Task: estimate the transition-state theory on optB88-vdW//r2SCAN+rVV10 result for the reaction [C8H18O3P]* + Ru(tmm)(CO)3 → [C8H18O3P]Ru(tmm)(CO)2* + CO (Ru(tmm)(CO)3 = tricarbonyl(trimethylenemethane)ruthenium) at a full inhibitor layer of octylphosphonic acid (bound by OctPO3H2 + OH* → PC8H18O3* + H2O; 0.7 per nm²) on methylated amorphous SiO2 with 2.8 Si-CH3/nm² and 1.4 OH/nm² (model of SiOCH) (1.45 nm² supercell, gas pressure 10 Pa) (remark: not checked against measurements; an unconfirmed saddle; one patch of a glass that a learned potential made; the separated products may be too high; the slab may have a lower form; with estimated vibrations).
Answer: log10 of the net rate per site in s⁻¹, ignoring competing reactions (150 °C) -15.1, log10 of the net rate per site in s⁻¹, ignoring competing reactions (250 °C) -12.3 and log10 of the net rate per site in s⁻¹, ignoring competing reactions (350 °C) -10.4